Computed values

Task: estimate the r2SCAN+rVV10 result for a surface O atom (bonded to 3 Zn, and to Al of the adsorbate; 0.8 Å below the adsorbate-free surface's top heavy atom) beside the adsorbed product of the step AlMe2* → AlMe* + Me* (earlier: AlMe3 monomer dissociates at its bond to Me) on bare wurtzite ZnO(10-10) (coverage 0.75 per nm²) (remark: the product may have lower forms).
Answer: shortest bond length O-Zn 1.95 Å, longest bond length O-Zn 2.02 Å and bond length O-Al (to the adsorbate) 1.83 Å